ωB97X-D3(BJ) predicts that the gas-phase addition OsO4 + SiH4 → OsH(O)3(SiH3O) has a Hirshfeld charge of Os in the first reactant of 0.97 e, a Si–H bond length (reacting bond, second reactant) of 1.48 Å, a Mayer bond order (MBO) of the reactive Si–H bond in the second reactant of 0.96 and a Hirshfeld charge of the silicon atom in the second reactant of 0.29 e.

r²SCAN predicts that a tellurium-for-oxygen substitution in monoclinic ZrO<sub>2</sub> (in its lowest form at each charge) (remark: not checked against measurements) has a minimum principal component of the elastic dipole tensor for q = 0 (positive = expansive) of 5.1 eV, an intermediate principal elastic dipole component, charge 0 (sign convention: positive = expansive) of 17.1 eV and a largest principal value of the elastic dipole tensor in charge state 0 (positive for lattice expansion) of 38.6 eV.

PBEsol + dilute-defect thermodynamics predicts that LuSi (Cmcm) (0.2 at.% excess Si) (remark: the same calculation in r2SCAN missed its lab check on diffusion in compounds) has an effective activation energy for Lu vacancy-mediated diffusion along the a axis at 300 °C (formation + migration) of 3.24 eV, an apparent a-axis diffusion activation energy at 300 °C, Lu antisite–vacancy complex mechanism, formation plus migration of 12.75 eV, an E<sub>a</sub>,eff(Lu_i, ∥a, 300 °C), formation plus migration of 8.59 eV and an E<sub>a</sub>,eff(Si_i, ∥a, 300 °C), formation plus migration of 3.33 eV.

RPBE//rev-vdW-DF2 predicts that the surface reaction CHOH_ads → CH_ads + OH_ads on tetragonal WSi<sub>2</sub>(112), Si termination (remark: the surface itself rearranges) has a barrier height from the adsorbed reactant to the transition state of 0.66 eV.

HSE predicts that a near-interface O vacancy with 2 N substituting for 2 adjacent O in model 2 of a-SiO<sub>2</sub> on a-InGaZnO<sub>4</sub> (6.6 Å into the amorphous InGaZnO4 from interface 1) (remark: one site in one model; one charge is only metastable; the defect moves or rebonds away from this site; an unsure charge correction; this method missed its lab check) has a (+2/+1) charge transition level above the a-InGaZnO<sub>4</sub> VBM of 4.37 eV.

PBEsol + non-self-consistent spin-orbit coupling on rescaled r²SCAN geometries gives a freestanding [10-10]-oriented nanowire, 0.63 nm in diameter, of MoP (P-6m2) (12 atoms per repeat, as Mo6P6) (remark: partly reconstructed from the ideal cut) a smeared DOS at E<sub>F</sub> (Fermi level inside the gap) of 0.372 states/(eV atom).

scalar-relativistic r²SCAN predicts that an isolated pair of neutral Fe and Os atoms (lowest electronic state found, positive if the Os end is positive) has a dipole moment at a separation of 0.3 Å of -0.76 D, a dipole moment at a separation of 0.35 Å of -0.34 D, a dipole moment at a separation of 0.4 Å of -1.65 D, a dipole moment at a separation of 0.45 Å of -1.09 D, a dipole moment at a separation of 0.5 Å of -0.76 D and a dipole moment at a separation of 0.6 Å of 5.03 D.

transition-state theory on optB88-vdW//r²SCAN+rVV10 predicts that the reaction RuO4 → RuO4* (between the inhibitors) at a full inhibitor layer of benzenethiol (bound by PhSH → C6H5S* + ½ H2; 5.4 per nm²), less one molecule per cell, on pristine Cu(111) (1.48 nm² cell, gas at 10 Pa) (remark: not checked against measurements; from a constrained structure, not a true saddle; the inhibitors move aside, over an unknown barrier; the top may be a constrained point on the way into the layer; with estimated vibrations) has a log10 of the backward rate constant (s⁻¹) at 250 °C of -6.0 and a log10 of the reactive sticking probability at 250 °C of -5.2.